r2SCAN+rVV10 gives substitutional Mo on the Nb site at the 180° (11-20) domain wall of LiNbO3 (R3c) (Y-type wall, q = +1, defect at (0, 0, 0) in the rhombohedral cell of the paraelectric parent, 82 Å² of wall per defect) (remark: not checked against measurements; uncorrected for its images' field, which can attract the wall) a barrier for the wall to step through the defect (easier direction) of 0.256 eV, a barrier for the wall to step through the defect (harder direction) of 0.257 eV, a highest overall climb for the wall to pass the defect (easier direction) of 0.282 eV and a highest overall climb for the wall to pass the defect (harder direction) of 0.282 eV.
CCSD(T) with measured sublimation enthalpies predicts that the reaction Ru(CH2CHCH2)2(cod)(g) + 3 H2(g) → Ru(s) + 7 C2H4(g) (cod: 1,5-cyclooctadiene) has a reaction enthalpy at 298 K of 1.61 eV.
PBEsol on r2SCAN geometries predicts that dissolved Mg in orthorhombic NiSi [Pnma] (rich conditions defined by equilibrium with the elemental solids or by vacancy formation energies falling to zero, other intermetallic or compound phases disregarded) (remark: the same calculation in r2SCAN missed its lab check; this route is in doubt) has an equilibrium activation energy of diffusion by Si vacancies, from its most stable site (Ni-rich) of 2.35 eV and an equilibrium activation energy of diffusion by Si vacancies, from its most stable site (Si-rich) of 3.53 eV.
r2SCAN+rVV10 gives lone Al adatom on a suspended 1H-MoS2 sheet, one layer thick, strained 2% in biaxial tension, with two nearest S vacancies on opposite surfaces (in its adsorbed configuration) (remark: this method missed its lab check) a distance from the sheet's mid-plane of 2.79 Å.
ωB97M-V//r2SCAN+rVV10 predicts that the reaction O-H* + Mo(PhEt)2 → O-Mo(PhEt)(PhEt·H)* (Mo(PhEt)2 = bis(ethylbenzene)molybdenum) at a full inhibitor layer of (dimethylamino)trimethylsilane (bound by SiMe3(NMe2) + H* → SiC3H9* + C2H7N; 2.8 per nm²), less one molecule per cell, on amorphous SiO2 with 4.1 OH per nm² (1.45 nm² cell) (remark: not checked against measurements; one patch of a glass that a learned potential made; the slab has a lower form) has a reaction energy (from the separated reactants to the adsorbed products) of -0.15 eV.
r2SCAN + T-matrix and Boltzmann transport predicts that H on O's site in rutile SnO2 [P42/mnm] (charge +1, no free-carrier scattering, averaged over directions) (remark: this method missed its lab check on dopants that give free carriers; the defect's scattering is probably a little low; rough, as a distortion around the defect is nearly unstable) has a threshold defect concentration (lowering the lattice thermal conductivity at 300 K by 10%) of 1.5e+19 cm⁻³ and a threshold defect concentration (lowering the lattice thermal conductivity at 300 K by 50%) of 2.5e+20 cm⁻³.
r2SCAN on HSE06 geometries gives V_Sr in tetragonal SrTiO3 [I4/mcm] (charge -1, spin 1/2, about C1 symmetry, nucleus: O with 2 Ti at 1.88 to 2.07 Å and 2 Sr at 2.65 to 2.71 Å, 2.74 Å from the atom with the most spin, mean of 2 alike) (remark: this charge is never the stable one; some of the distortion may be the host's own) a net spin on the atom (in its Voronoi cell) of 0.035 electrons.
r2SCAN+rVV10 gives the reaction Si-O + H2O → Si-OH + H-O of one molecule with one Si-O bond in porous low-k organosilicate glass (SiCOH) with two methyl groups per three Si atoms (simulated as Si27C18O45H54) (representative site, bond length 1.63 Å, first shell of attacked Si: 3 O + 1 C, first shell of leaving O: 2 Si at 133° to the bond, product-state value) (remark: the glass is a bond-switching model) a distance from the attacked Si to the leaving O of 3.18 Å, a distance from the attacked Si to the molecule's O of 1.63 Å, a distance from the molecule's O to the transferred H of 3.29 Å and a distance from the leaving O to the transferred H of 0.97 Å.